First-principles data

With r2SCAN, we obtain for the (100) surface of Cu2TiS3 (space group C2/m) (ending in Cu over S) a tensile surface stress averaged over directions of -0.4 N/m.
Calculations on the (112) surface plane of CeIr2Ge2 (space group P4/nmm) (IrGe termination above Ce2Ir2Ge2) with r2SCAN yield a tensile surface stress averaged over directions of 2.7 N/m.
Calculations on the (101) surface plane of InBi (space group P4/nmm) (In termination above Bi) with r²SCAN+rVV10 yield a tensile surface stress averaged over directions of 0.0 N/m.
Calculations on the (10-10) surface plane of Co3Si (space group P63/mmc) (CoSi termination above 2 Co) with r2SCAN yield a tensile surface stress averaged over directions of 1.8 N/m.